Calculated properties

According to RPBE, O lattice diffusion in face-centred cubic Cu (remark: the same calculation in r2SCAN missed its lab check) has an energy of O in the substitutional position above its ground-state configuration there of 0.21 eV and an energy difference between interstitial O and the most stable state of O there of 0.00 eV. At the DFT-r2SCAN level, diffusion of oxygen atoms through the body-centred cubic molybdenum lattice (remark: this method missed its lab check) shows an energy of O in the substitutional position above its ground-state configuration there of 0.30 eV and an energy difference between interstitial O and the most stable state of O there of 0.00 eV. At the DFT-r2SCAN level, lattice diffusion of O in Rh (remark: this method missed its lab check) shows an energy of O in the substitutional position above its ground-state configuration there of 0.28 eV and an energy difference between interstitial O and the most stable state of O there of 0.00 eV.